compound & space group & functional & remark & mixing energy relative to Rb$_{3}$SbF$_{6}$ and Cs$_{3}$SbF$_{6}$ in the R3 structure [meV per atom] \\
\hline
RbCs$_{2}$SbF$_{6}$ & R3, No. 146 & HSE06 & doubtful: it includes the strain energy of another functional's geometry & -2.868 \\